DFT results

Calculations on the (102) surface plane of barium copper sulfur fluoride (BaCuSF) [P4/nmm, No. 129] (CuF termination above Ba) with r2SCAN yield a filled surface-state position with respect to the VB maximum of 0.19 eV and a directionally averaged tensile surface stress of 1.0 N/m.
Calculations on the (10-1) surface of La2NiMnO6 [P21/c] (ending in O over O and O) with r2SCAN+U yield an O surface-atom displacement along the outward normal, referenced to the slab center of -0.29 Å.